Calculated properties

| crystal | symmetry | system | theory | workfunction [eV] |
|---|---|---|---|---|
| Pd2AgSn4 intermetallic | No. 166 | (10-11) slab, 3.7 Å film | r2SCAN | 4.36 |
| barium nickel germanide (BaNiGe) | No. 129 | (101) slab, 11.3 Å film | LDA | 2.65 |
| SrPtPdO6 | P312 | (11-20) surface, 7.8 Å film | r2SCAN+rVV10 | 6.48 |
| MgTi2Pt2 | P4/mbm | (100) surface, 11.3 Å film | HSE06 | 4.09 |